r²SCAN+rVV10 gives SiH2(NMe2)2 adsorbed on α-quartz SiO2(0001) with 9.7 geminal silanols per nm² (coverage 0.70 per nm², intact) a deformation energy of the surface of 0.43 eV, an adsorbate preparation energy of 0.17 eV, an interaction term of the adsorption energy, with adsorbate and surface in their deformed geometries of -1.26 eV and a nonlocal correlation contribution to the adsorption energy (dispersion) of -0.34 eV. r²SCAN+rVV10 predicts that N₂ on Ru(0001) bearing a (2×2) quarter layer of O at hcp sites (coverage 0.99 per nm², intact) has a deformation energy of the surface of 0.07 eV, an adsorbate preparation energy of 0.02 eV, an interaction term of the adsorption energy, with adsorbate and surface in their deformed geometries of -1.04 eV, a nonlocal correlation contribution to the adsorption energy (dispersion) of -0.18 eV, a ΔZPE of adsorption of 0.06 eV and an ω_max of the adsorbate (harmonic) of 2228 1/cm. r²SCAN+rVV10 predicts that SOCl₂ adsorbed on the amorphous HfO₂ surface carrying 6.7 OH per square nanometre (coverage 0.84 per nm², intact) (remark: one small patch, and a learned potential made the glass; at best metastable, as a reacted form is lower in r2SCAN+rVV10) has a deformation energy of the surface of 0.13 eV, an adsorbate preparation energy of 0.09 eV, an interaction term of the adsorption energy, with adsorbate and surface in their deformed geometries of -1.15 eV, a nonlocal correlation contribution to the adsorption energy (dispersion) of -0.48 eV, a ΔZPE of adsorption of 0.03 eV and an ω_max of the adsorbate (harmonic) of 1207 1/cm. r²SCAN+rVV10 gives WCl₆ adsorbed on the clean TiN(100) surface (coverage 0.86 per nm², intact) (remark: at best metastable, as a reacted form is lower in r2SCAN+rVV10) a deformation energy of the surface of 0.69 eV, an adsorbate preparation energy of 1.79 eV, an interaction term of the adsorption energy, with adsorbate and surface in their deformed geometries of -7.19 eV and a nonlocal correlation contribution to the adsorption energy (dispersion) of -0.67 eV. r²SCAN+rVV10 predicts that Pt(MeCp)Me3 adsorbed on bare Cu(111) (coverage 1.14 per nm², intact) has a deformation energy of the surface of 0.02 eV, an adsorbate preparation energy of 0.03 eV, an interaction term of the adsorption energy, with adsorbate and surface in their deformed geometries of -0.98 eV and a nonlocal correlation contribution to the adsorption energy (dispersion) of -0.61 eV. r²SCAN+rVV10 gives CH3 adsorbed on β-Si3N4(0001) with 6.0 NH2 and 6.0 NH per nm² (coverage 0.67 per nm², intact) a deformation energy of the surface of 0.00 eV, an adsorbate preparation energy of 0.00 eV, an interaction term of the adsorption energy, with adsorbate and surface in their deformed geometries of -0.15 eV, a nonlocal correlation contribution to the adsorption energy (dispersion) of -0.09 eV, a ΔZPE of adsorption of 0.03 eV and an ω_max of the adsorbate (harmonic) of 3284 1/cm. r²SCAN+rVV10 predicts that Cr(CO)6 adsorbed on Si(100)-(2×1), with one OH and one H on each dimer, and every OH on the same side of the row (coverage 0.85 per nm², intact) (remark: the clean slab may have lower forms) has a deformation energy of the surface of 0.02 eV, an adsorbate preparation energy of 0.01 eV, an interaction term of the adsorption energy, with adsorbate and surface in their deformed geometries of -0.53 eV and a nonlocal correlation contribution to the adsorption energy (dispersion) of -0.36 eV. r²SCAN+rVV10 gives HNMe2 adsorbed on amorphous Al2O3 with 7.2 OH per nm² (coverage 0.90 per nm², intact) (remark: one small patch, and a learned potential made the glass; the surface is metastable, as it has a lower form) a deformation energy of the surface of 0.58 eV, an adsorbate preparation energy of 0.04 eV, an interaction term of the adsorption energy, with adsorbate and surface in their deformed geometries of -2.13 eV and a nonlocal correlation contribution to the adsorption energy (dispersion) of -0.29 eV. r²SCAN+rVV10 predicts that SiH4 adsorbed on hydroxylated monoclinic ZrO2(-111), with 2.3 terminal OH, 2.3 bridging OH and 2.3 H2O per nm² (coverage 0.75 per nm², intact) has a deformation energy of the surface of 0.02 eV, an adsorbate preparation energy of 0.02 eV, an interaction term of the adsorption energy, with adsorbate and surface in their deformed geometries of -0.42 eV, a nonlocal correlation contribution to the adsorption energy (dispersion) of -0.21 eV, a ΔZPE of adsorption of 0.05 eV and an ω_max of the adsorbate (harmonic) of 2291 1/cm. r²SCAN+rVV10 gives WCl₆ on (2×1) Si₀.₅Ge₀.₅(100) with the dimer dangling bonds saturated by hydrogen, one H per dimer atom (coverage 0.82 per nm², intact) (remark: the gap nearly closes, so it's sensitive to the cell and method; one random arrangement of the alloy) a deformation energy of the surface of 0.01 eV, an adsorbate preparation energy of 0.01 eV, an interaction term of the adsorption energy, with adsorbate and surface in their deformed geometries of -0.66 eV and a nonlocal correlation contribution to the adsorption energy (dispersion) of -0.42 eV. r²SCAN+rVV10 gives AlMe2(OiPr) adsorbed on hydroxylated wurtzite ZnO(10-10), with 3.0 terminal OH, 3.0 bridging OH and 3.0 H2O per nm² (coverage 0.75 per nm², intact) a deformation energy of the surface of 1.00 eV, an adsorbate preparation energy of 0.62 eV, an interaction term of the adsorption energy, with adsorbate and surface in their deformed geometries of -3.84 eV and a nonlocal correlation contribution to the adsorption energy (dispersion) of -0.51 eV. r²SCAN+rVV10 predicts that atomic N on the bare rutile TiO₂(110) surface (coverage 0.87 per nm²) (remark: at best metastable, as a reacted form is lower in r2SCAN+rVV10) has a deformation energy of the surface of 1.08 eV, an interaction term of the adsorption energy, with adsorbate and surface in their deformed geometries of -2.28 eV, a nonlocal correlation contribution to the adsorption energy (dispersion) of -0.14 eV, a ΔZPE of adsorption of 0.09 eV and an ω_max of the adsorbate (harmonic) of 967 1/cm. r²SCAN+rVV10 gives H2O adsorbed on GaN(0001), with OH on three in four of the top Ga atoms and H2O on the rest (coverage 0.95 per nm², intact) (remark: the slab has an unscreened polarization field; the surface is metastable, as it has a lower form; a bond of the surface opens) a deformation energy of the surface of 0.85 eV, an adsorbate preparation energy of 0.06 eV, an interaction term of the adsorption energy, with adsorbate and surface in their deformed geometries of -1.73 eV, a nonlocal correlation contribution to the adsorption energy (dispersion) of -0.11 eV, a ΔZPE of adsorption of 0.14 eV and an ω_max of the adsorbate (harmonic) of 3300 1/cm.